r2SCAN+rVV10 predicts that GaSnSb in P-3m1 has a magnetization M of 0.00 Bohr magnetons per atom.
PBEsol predicts that VCr2C2 in Cmcm has a magnetization M of 0.00 Bohr magnetons per atom.